Calculated properties

## amorphous Ga-Zn oxide (Ga:Zn = 1:1), Zn atom (bonded to 4 O; 2.88 Å from the defect) at an O vacancy holding one H (charge +1; as H on metal; the missing O was bonded to 1 Ga and 2 Zn; nearest metals Ga at 1.7 Å, Zn at 2.0 Å, Zn at 2.2 Å, Zn at 2.9 Å and Zn at 3.8 Å)
DFT-r2SCAN results
remark: not checked against measurements; a learned potential made the glass; without the cell's charged background, about 0.2 eV higher per unit of positive charge; with the core hole its sign may differ
initial-state contribution to the Zn 1s binding energy shift from the average over Zn atoms in the defect-free film: 0.30 eV
ΔEB(Zn 1s, initial state) with respect to the same site in the defect-free cell: 0.19 eV

## a-In-Zn-O (cation ratio In:Zn = 1:3), Zn atom (bonded to 4 O; 3.66 Å from the defect) (the lower in shift of 2 such) at interstitial H (charge +1; as a hydroxyl; nearest metals Zn at 2.3 Å, Zn at 2.4 Å, Zn at 2.5 Å, Zn at 2.8 Å and In at 3.3 Å)
DFT-r2SCAN results
remark: not checked against measurements; a learned potential made the glass; includes a lasting rearrangement of the glass; without the cell's charged background, about 0.2 eV higher per unit of positive charge; with the core hole its sign may differ
initial-state contribution to the Zn 1s binding energy shift from the average over Zn atoms in the defect-free film: -0.38 eV
ΔEB(Zn 1s, initial state) with respect to the same site in the defect-free cell: 0.02 eV